DFT results

PrPd2Ge (Pnma) by r2SCAN -> (ρλ)_max (worst transport axis) 56.9 ×10⁻¹⁶ Ω m²
Ca2Pd (P-62m) by r2SCAN -> (ρλ)_max (worst transport axis) 28.0 ×10⁻¹⁶ Ω m²
orthorhombic PtSc<sub>6</sub>S<sub>4</sub> (Cmcm, #63) by r2SCAN -> (ρλ)_max (worst transport axis) 37.1 ×10⁻¹⁶ Ω m²
tetragonal La<sub>2</sub>SnBi<sub>4</sub> (I4/mmm, #139) by r²SCAN+rVV10 -> (ρλ)_max (worst transport axis) 26.1 ×10⁻¹⁶ Ω m²
tetragonal HfVSn (P4/nmm, #129) by r2SCAN -> (ρλ)_max (worst transport axis) 50.5 ×10⁻¹⁶ Ω m²
Sc3P2Se (P-3m1) by r2SCAN -> (ρλ)_max (worst transport axis) 53.6 ×10⁻¹⁶ Ω m²
rhombohedral SrPd<sub>4</sub>CuSn<sub>2</sub> (R-3m, #166) by r2SCAN -> (ρλ)_max (worst transport axis) 26.5 ×10⁻¹⁶ Ω m²
monoclinic CrPtGa (Cm, #8) by r2SCAN -> (ρλ)_max (worst transport axis) 23.4 ×10⁻¹⁶ Ω m², degree of transport spin polarisation -11 %
MgPt6Sb (P4/mmm) by r2SCAN -> (ρλ)_max (worst transport axis) 19.0 ×10⁻¹⁶ Ω m²
Y2Ga7 (P-3m1) by r2SCAN -> (ρλ)_max (worst transport axis) 25.6 ×10⁻¹⁶ Ω m²
WRh5Ir4 (P1) by r2SCAN -> (ρλ)_max (worst transport axis) 9.97 ×10⁻¹⁶ Ω m²
tetragonal BaSrCa<sub>2</sub>Zn (P4/mmm, #123) by r2SCAN -> (ρλ)_max (worst transport axis) 30.8 ×10⁻¹⁶ Ω m², degree of transport spin polarisation 40 %
orthorhombic HfNbAs<sub>2</sub>Te<sub>2</sub> (Imm2, #44) by r2SCAN -> (ρλ)_max (worst transport axis) 43.4 ×10⁻¹⁶ Ω m²
monoclinic Mg<sub>8</sub>Ir<sub>2</sub>In (Cm, #8) by r2SCAN -> (ρλ)_max (worst transport axis) 22.7 ×10⁻¹⁶ Ω m²
TaW (P4/nmm) by r2SCAN -> (ρλ)_max (worst transport axis) 7.89 ×10⁻¹⁶ Ω m²
monoclinic MgZr<sub>4</sub>Co<sub>2</sub>In<sub>4</sub> (P2/m, #10) by r2SCAN -> (ρλ)_max (worst transport axis) 43.3 ×10⁻¹⁶ Ω m², degree of transport spin polarisation 3 %